Calculated properties

DFT-HSE06 run on ScAsS3 (P21/m) finished: calculated least direct gap = 1.08 eV